First-principles data

DFT (r2SCAN) gives Sc solute at the Σ9(114)[1-10] STGB in bcc Mo (substitutional at a Mo site 2.9 Å from the GB plane, one solute per 0.84 nm²) (remark: this method missed its lab check) an energy of the segregated solute minus that of the solute on a substitutional site in bulk Mo of 0.00 eV.